First-principles data

According to r²SCAN, Tl2AgAlF6 (Fm-3m, #225) has a formation energy of -2.6 eV per atom.
According to r²SCAN, Ag2NpO4 (C2/m, #12) has a formation energy of -1.8 eV per atom.
According to r²SCAN, Yb5Pd2 (C2/c, #15) has a formation energy of -0.6 eV per atom.
According to r2SCAN+rVV10, Tl2YPuS4 (P2/m) has a formation energy of -1.6 eV per atom.
At the r2SCAN+U level, Na2V3F8 (C2/m, #12) shows a formation energy of -3.0 eV per atom.
At the r²SCAN level, Mg2CoZn3 (R-3m, #166) shows a formation energy of -0.1 eV per atom.
According to r²SCAN, Cu2CrS4 (Imma, #74) has a formation energy of -0.5 eV per atom.
At the r2SCAN+rVV10 level, TlZnInCl6 (P312) shows a formation energy of -1.4 eV per atom.
At the r²SCAN level, Y2Au3Si (Fmmm, #69) shows a formation energy of -0.9 eV per atom.
According to r2SCAN+rVV10, GdTmCl6 (C2, #5) has a formation energy of -2.7 eV per atom.
At the r²SCAN level, PbSnV2O8 (C2/m, #12) shows a formation energy of -2.2 eV per atom.
At the r2SCAN+rVV10 level, C20H20I2N8 (P-1, #2) shows a formation energy of 0.1 eV per atom.